Calculated properties

Rh3RuO6 [R3, rhombohedral]
functional: r2SCAN
ρ: 7.92 g/cm^3
E_compound − E_competing phases: 76 meV/atom
E_coh: 4.85 eV per atom

Y2NiCu3 [P2_1/m, monoclinic]
functional: PBEsol
ρ: 7.03 g/cm^3
E_compound − E_competing phases: 12 meV/atom
total DOS at the Fermi energy: 0.66 per eV per atom

B2 FeCo [Pm-3m]
functional: OFR2
ρ: 8.56 g/cm^3
total DOS at the Fermi energy: 0.63 per eV per atom
observed: density 8.2 g/cm³ (wairauite)

Zn2Be2TeSe3 [Pc, monoclinic]
functional: r2SCAN
ρ: 5.04 g/cm^3
E_compound − E_competing phases: 51 meV/atom
E_coh: 3.32 eV per atom

LaAgPoO [P4/nmm, tetragonal]
functional: r2SCAN
ρ: 8.33 g/cm^3
E_compound − E_competing phases: 25 meV/atom
E_coh: 4.93 eV per atom

Ca5Cd2O7 [R-3m, rhombohedral]
functional: r2SCAN+rVV10
ρ: 4.76 g/cm^3
E_compound − E_competing phases: 4 meV/atom
E_coh: 5.13 eV per atom

Hf3In2C2 [P-3m1, trigonal]
functional: r2SCAN
ρ: 10.74 g/cm^3
E_coh: 6.37 eV per atom
total DOS at the Fermi energy: 0.321 per eV per atom

YScSiS [Cmcm, orthorhombic]
functional: r2SCAN
ρ: 4.10 g/cm^3
E_compound − E_competing phases: -3 meV/atom
E_coh: 5.54 eV per atom
total DOS at the Fermi energy: 0.43 per eV per atom

Sr3LaSc8O16 [Pm]
functional: r2SCAN
ρ: 4.82 g/cm^3
E_compound − E_competing phases: 20 meV/atom
E_coh: 6.74 eV per atom
total DOS at the Fermi energy: 0.09 per eV per atom

Ag2Hg2In [P-3m1, trigonal]
functional: r2SCAN
ρ: 11.46 g/cm^3
E_compound − E_competing phases: 71 meV/atom
E_coh: 1.78 eV per atom
total DOS at the Fermi energy: 0.28 per eV per atom

BeInSiN3 [Cc, monoclinic]
functional: r2SCAN
ρ: 5.23 g/cm^3
E_compound − E_competing phases: 62 meV/atom
E_coh: 5.11 eV per atom

LiHf3N4 [Pm-3m]
functional: r2SCAN
ρ: 11.26 g/cm^3
E_compound − E_competing phases: 41 meV/atom
E_coh: 6.76 eV per atom
total DOS at the Fermi energy: 0.11 per eV per atom

Ti6TeS14 [R-3, rhombohedral]
functional: HSE06+D3
ρ: 3.31 g/cm^3
E_compound − E_competing phases: 90 meV/atom

Tl9BiTe6 [I4/m, tetragonal], no spin
functional: r2SCAN
ρ: 8.64 g/cm^3
E_coh: 2.54 eV per atom

Zn2InGa2As3Te2 [Imm2, orthorhombic]
functional: r2SCAN+rVV10
ρ: 5.58 g/cm^3
E_compound − E_competing phases: 32 meV/atom
E_coh: 3.06 eV per atom

AcNbO4 [P2/c, monoclinic]
functional: PBEsol
ρ: 7.36 g/cm^3
E_compound − E_competing phases: 9 meV/atom

PbY6Ge2S14 [P3]
functional: r2SCAN
ρ: 4.41 g/cm^3
E_compound − E_competing phases: 74 meV/atom
E_coh: 5.00 eV per atom

Ba8Zr3Ta4O24 [I4/mmm, tetragonal]
functional: r2SCAN
ρ: 7.18 g/cm^3
E_compound − E_competing phases: 27 meV/atom
E_coh: 6.82 eV per atom

RbHf4Ta2N9 [P-1, triclinic]
functional: r2SCAN
ρ: 8.24 g/cm^3
E_compound − E_competing phases: 40 meV/atom
E_coh: 6.87 eV per atom

Mo3B4 [Immm, orthorhombic]
functional: r2SCAN
ρ: 8.18 g/cm^3
E_compound − E_competing phases: 61 meV/atom
E_coh: 6.38 eV per atom
total DOS at the Fermi energy: 0.42 per eV per atom

RaTiO3 [P4mm, tetragonal]
functional: r2SCAN+rVV10
ρ: 7.85 g/cm^3
E_compound − E_competing phases: 14 meV/atom
E_coh: 6.40 eV per atom

MgAl2Ge2 [P-3m1, trigonal]
functional: r2SCAN
ρ: 3.79 g/cm^3
E_compound − E_competing phases: -26 meV/atom
E_coh: 3.46 eV per atom
total DOS at the Fermi energy: 0.09 per eV per atom

ThSi [Cmcm, orthorhombic]
functional: r2SCAN+rVV10
ρ: 9.02 g/cm^3
E_compound − E_competing phases: 19 meV/atom
E_coh: 6.29 eV per atom
total DOS at the Fermi energy: 0.78 per eV per atom
observed: ThSi (Pnma): density 9.03 g/cm³

Sb2SeS2 [R-3m, rhombohedral]
functional: r2SCAN+rVV10
ρ: 5.07 g/cm^3
E_compound − E_competing phases: 76 meV/atom
E_coh: 3.12 eV per atom